{"formula": "MgSc2In", "sg": "Fm-3m", "xc": "r2SCAN", "formation energy [eV per atom]": -0.37}
{"formula": "In2PSb", "sg": "C2/m", "xc": "PBEsol", "formation energy [eV per atom]": -0.01}